Simulation summary

the VSiO3 (001) surface [No. 15] (film 5.0 angstroms in thickness) was studied in HSE03 (remark: not the ground state), where its net magnetic moment equals 0.40 μB per atom. The (100) surface of SrHfIr2Al [I-4m2] (17.0 Å film) was studied in r²SCAN, where its mean distance to the nearest neighbour equals 2.701 Å, its distance between the film's outermost nuclei equals 14.98 Å and its shortest distance between two atoms equals 2.482 Å. SrRhGa3 [No. 107] was studied in PET-MAD-S 1.6 (machine-learned potential), where its volume equals 20.2 Å³ per atom. Within SevenNet-l3i5 (machine-learned potential), substitutional Rh on the Ir site in Y4IrIn [No. 216] (1-in-4 replacement) is found to have a substitution energy of 0.15 eV. Substitutional P on the C site (next to 1 H) in ZnC4H2O4 [No. 15] (x_P = 4.17%) was studied in PBEsol, where its net spin moment of the cell equals 1 μB and its largest spin moment on one atom equals 0.134 μB. Substitutional Br on the Te site (site 1 of 4) in Sn5Te7 [No. 164] (1-in-21 replacement) was studied in PET-OMAD-S (machine-learned potential) (remark: doubtful: it includes the strain energy of another functional's geometry), where its substitution energy equals -0.87 eV. Within HSE06, substitutional As on the Si site in ScCu2Si [No. 63] (1-in-8 replacement) is found to have a density of states within about 0.4 eV of the Fermi level of 0.298 states/eV per atom. the PdGaAl (100) surface [No. 107] (film 10.0 angstroms in thickness) was studied in SevenNet-l3i5 (machine-learned potential), where its surface energy equals 1.03 J/m². Within r²SCAN+D3(BJ), neutral antisite Sc on the Mg sublattice in MgSc2Zn [No. 123] (32 atoms/cell) is found to have a density of states within about 0.4 eV of the Fermi level of 0.956 states/eV per atom. The (110) surface of InSnI3 [C2/m] (17.2 Å film) was studied in MACE-MPA-0+D3(BJ) (machine-learned potential), where its surface energy equals 0.24 J/m². Ti2VC [No. 194] was studied in vdW-DF3-opt2, where its calculated band gap equals 0.00 eV. Substitutional Pb on the In site in La2ScInO6 [No. 14] (1-in-4 replacement) was studied in r²SCAN, where its substitution energy equals 3.27 eV. A neutral W vacancy (next to 2 Ge and 8 Si) in W2Mo2GeSi7 [Cm] (36-atom cell, from the pure elements) was studied in r²SCAN, where its formation energy equals 3.06 eV. Within HSE06, the RaGaAs (11-20) surface [No. 156] (film 6.5 angstroms in thickness) is found to have a surface energy of 0.38 J/m². A thin (10-10)-oriented layer of Sr2CaAg6 (~7 Å thick ({11-20} of the parent hexagonal lattice), outermost Ag replaced by Au) was studied in LDA (remark: doubtful: the k-mesh, or the interpolation on it, may be too coarse), where its work function equals 3.75 eV. A (110) film of Pd3In2Sb (about 12 Å thick (on the ordered crystal's own axes), with Ga for the outermost In) was studied in PBEsol, where its work function equals 4.53 eV. InGeGaTe3 [No. 42] was studied in LDA, where its density of states within about 0.4 eV of the Fermi level equals 0.373 states/eV per atom. the TiAl2 (010) surface [No. 59] (film 3.7 angstroms in thickness) was studied in r²SCAN, where its work function equals 3.76 eV. Neutral antisite Se on the Pb sublattice (next to 4 S and 2 Se) in Pb4S3Se [No. 42] (32-atom cell, chemical potentials of the pure elements) was studied in r²SCAN, where its formation energy equals 2.88 eV. Within HSE06, CoIrPt4Al8 [No. 12] is found to have a density of states within about 0.4 eV of the Fermi level of 0.129 states/eV per atom and an energy of mixing from CoPt2Al4 and IrPt2Al4 in the R-3m structure of 3.682 meV/atom. the NaSnF2Cl (010) surface [No. 11] (film 9.9 angstroms in thickness) was studied in HSE06, where its electron affinity equals 1.52 eV. Substitutional Au on the Mg site in CaMgS2O8 [No. 164] (1-in-6 replacement) was studied in r²SCAN, where its lattice constant a equals 5.100 Å, its lattice constant c equals 6.739 Å, its mean distance from the doped site to its 6 nearest neighbours equals 2.286 Å and its change in volume per atom equals 2.419 %. Within r²SCAN, the Ba2MgO3 (001) surface [No. 15] (film 6.2 angstroms in thickness) is found to have an electron affinity of 1.26 eV. Substitutional As on the O site (site 2 of 6) in Sc3ZrO6 [No. 11] (1-in-24 replacement) was studied in r²SCAN, where its density of states within about 0.4 eV of the Fermi level equals 0.092 states/eV per atom.